{"compound": "tetragonal RbTl2NbSe4", "space_group": "I-42m", "method": "WC", "hole mass (harmonic mean over directions) [m_e]": 0.565}
{"compound": "ZnHgS2", "space_group": "P3m1", "system": "on the lattice of ZnHgSe2", "method": "DFT-r2SCAN", "computed band gap [eV]": 0.39}
{"compound": "tetragonal Hf4IrAu", "space_group": "P4/mmm", "method": "HSEsol", "density of states within about 0.4 eV of the Fermi level [states/eV per atom]": 0.389}
{"compound": "CaRuCoSi2", "space_group": "I-4m2", "method": "MACE-MPA-0 (machine-learned potential)", "volume [Å³/atom]": 16.2}